DFT results

According to r2SCAN+rVV10, ordered Cs1.5Rb0.5TeO3 [P321] has a volume of 24.8 Å3/atom.